Simulation summary

gas-phase reaction Hf(SiH3)4 → Hf(SiH3)3 + SiH3 / a collision-limit estimate on CCSD(T)//PBE0-D3(BJ) (remark: not checked against measurements) / upper bound on log10(k∞/s⁻¹) at 200 °C: -9.8 / upper bound on log10(k∞/s⁻¹) at 300 °C: -4.9 / upper bound on log10(k∞/s⁻¹) at 400 °C: -1.5
amorphous multicomponent oxide with In, Ga and Zn cations in a mole ratio of 2:1:1, O atom (neighbours Ga at 1.90 Å (which has 4 O), In at 2.11 Å (4 O), In at 2.17 Å (5 O); 2.47 Å from the defect) at an O vacancy (charge +1; the missing O was bonded to 3 In and 1 Zn; nearest metals In at 2.1 Å, Zn at 2.2 Å, In at 2.2 Å, In at 2.6 Å and Ga at 3.3 Å) / LAK on r²SCAN geometries (remark: not checked against measurements; a learned potential made the glass; it may ionize in a larger cell; this form is never the stable one in HSE06) / contact hyperfine parameter for O-17: -90.0 MHz / ¹⁷O hyperfine tensor eigenvalue closest to zero: -84.0 MHz / intermediate-magnitude principal component of the oxygen-17 hyperfine interaction: -85.0 MHz / principal ¹⁷O hyperfine coupling constant of largest magnitude: -101 MHz
oxygen vacancy with incorporated fluorine near the interface between amorphous Al2O3 and the amorphous In3GaZn2O8 beneath it, 2.2 Å into the a-Al2O3 from interface 1 / HSE06 (remark: one site in one model; a nearby site is lower; a lower state of another sort isn't counted; a lower structure may be missing; not checked against measurements) / ΔE of the passivation reaction with F2 molecules as reference, EF = midgap of a-In3GaZn2O8 (ΔE < 0 exothermic): -3.71 eV / ΔE_pass for HF → passivated defect + 1/2 H2, EF at midgap of a-In3GaZn2O8 (negative = exothermic): -0.80 eV
unsupported 6-cation-layer (010) slab cleaved from ferroelectric o-Hf0.5Zr0.5O2 (Pca21), polar axis: c, cation order: alternating Hf/Zr planes, added O (as peroxide): 1 per face per 27 Å² cell / r²SCAN+rVV10 (remark: not checked against measurements) / average metal–oxygen bond distance for O bonded to 2 cations on the side with the lower vacuum level: 2.04 Å / mean Bader partial charge of O with cation coordination number 2 at the lower-vacuum-level termination: -1.25 e / average metal–oxygen bond distance for O bonded to 3 cations on the side with the lower vacuum level: 2.11 Å / mean Bader partial charge of O with cation coordination number 3 at the lower-vacuum-level termination: -1.32 e / average metal–oxygen bond distance for O bonded to 4 cations on the side with the lower vacuum level: 2.20 Å / mean Bader partial charge of O with cation coordination number 4 at the lower-vacuum-level termination: -1.34 e